According to DFT-LDA, NbIr3 (P63/mmc, #194) has a density of states within about 0.4 eV of the Fermi energy of 0.386 states/eV per atom.